OH-terminated α-cristobalite SiO$_2$(101) bearing 4.9 single Si–OH groups per square nanometer, C atom (in a molecule with no bond to the surface; bonded to 2 O and C) of intact adsorbed EtCOOH, adsorption density 0.61 nm⁻² by HSE06 ΔSCF on r2SCAN+rVV10 geometries (remark: not checked against measurements) -> core-level C 1s binding-energy shift (relative to C bonded to 2 O and C in gaseous EtCOOH) -0.07 eV